Simulation summary

formula; case; functional; remark; result
zircon-type hafnium silicate; B substituting for Si adjacent to P substituting for Si, charge 0, atom: B with 4 O at 1.50 to 1.51 Å, part of the defect; r2SCAN meta-GGA; -; Bader charge of B (ground state) 2.38 e
B atom inserted into amorphous W₅₀Si₂₀N₃₀; relaxed from the largest voids, mean over sites; r2SCAN meta-GGA; a learned potential made the glass; "Bader charge of B (at rest) -0.40 e; Bader volume of B (at rest) 8.9 Å³; magnetic moment of B (at rest) 0 μB; distance from B to its nearest atom (at rest) 1.88 Å"